Computed values

## Rh_6 on bare wz-ZnO(10-10), most favorable stacked or standing-up configuration
r²SCAN+rVV10 results
minimum intra-cluster Rh-Rh bond length: 2.32 Å
shortest interatomic distance to O in the surface: 2.19 Å
q_B(cluster): 0.48 e
m_s of the cluster (Hirshfeld, net): 5.4 μ_B
adhesion energy of the cluster to the support, without cluster relaxation energy (positive = attractive): 6.72 eV

## a 3-atom Rh cluster on α-cristobalite SiO2(101) with 2.4 OSiMe3 and 2.4 OH per nm², lowest flat-lying form
r²SCAN+rVV10 results
remark: may include a change of the surface itself; an atom lies within the surface; the flat form isn't level
minimum intra-cluster Rh-Rh bond length: 2.37 Å
shortest interatomic distance to H in the surface: 2.03 Å
q_B(cluster): 0.10 e
m_s of the cluster (Hirshfeld, net): 3.0 μ_B
adhesion energy of the cluster to the support, without cluster relaxation energy (positive = attractive): 2.22 eV

## a 6-atom Rh cluster on β-Si3N4(10-10) with 4.5 NH2 and 4.5 NH per nm², lowest heaped or upright form
r²SCAN+rVV10 results
remark: an atom lies within the surface
minimum intra-cluster Rh-Rh bond length: 2.38 Å
shortest interatomic distance to N in the surface: 2.11 Å
q_B(cluster): -0.34 e
m_s of the cluster (Hirshfeld, net): 0.0 μ_B
adhesion energy of the cluster to the support, without cluster relaxation energy (positive = attractive): 5.30 eV

## cluster of 4 Rh atoms on a single layer of 1T-PtSe2, most favorable stacked or standing-up configuration
r²SCAN+rVV10 results
minimum intra-cluster Rh-Rh bond length: 2.49 Å
shortest interatomic distance to Se in the surface: 2.34 Å
q_B(cluster): 0.30 e
m_s of the cluster (Hirshfeld, net): 3.5 μ_B
adhesion energy of the cluster to the support, without cluster relaxation energy (positive = attractive): 5.76 eV

## Rh_4 cluster on monolayer MoS2, most favorable stacked or standing-up configuration
r²SCAN+rVV10 results
minimum intra-cluster Rh-Rh bond length: 2.55 Å
shortest interatomic distance to S in the surface: 2.18 Å
q_B(cluster): 0.51 e
m_s of the cluster (Hirshfeld, net): 3.2 μ_B
adhesion energy of the cluster to the support, without cluster relaxation energy (positive = attractive): 6.11 eV

## a 6-atom Rh cluster on bare MgO(100), lowest flat-lying form
r²SCAN+rVV10 results
minimum intra-cluster Rh-Rh bond length: 2.43 Å
shortest interatomic distance to O in the surface: 2.16 Å
q_B(cluster): -0.81 e
m_s of the cluster (Hirshfeld, net): 4.0 μ_B
adhesion energy of the cluster to the support, without cluster relaxation energy (positive = attractive): 4.81 eV

## a 4-atom Rh cluster on bare WC(0001), ending in W, lowest heaped or upright form
r²SCAN+rVV10 results
minimum intra-cluster Rh-Rh bond length: 2.56 Å
shortest interatomic distance to W in the surface: 2.53 Å
q_B(cluster): -1.49 e
m_s of the cluster (Hirshfeld, net): 2.6 μ_B
adhesion energy of the cluster to the support, without cluster relaxation energy (positive = attractive): 12.42 eV

## 3-atom rhodium nucleus on the clean NiAl(110) surface, most favorable stacked or standing-up configuration
r²SCAN+rVV10 results
minimum intra-cluster Rh-Rh bond length: 2.43 Å
shortest interatomic distance to Ni in the surface: 2.42 Å
q_B(cluster): -1.84 e
m_s of the cluster (Hirshfeld, net): 1.2 μ_B
adhesion energy of the cluster to the support, without cluster relaxation energy (positive = attractive): 6.78 eV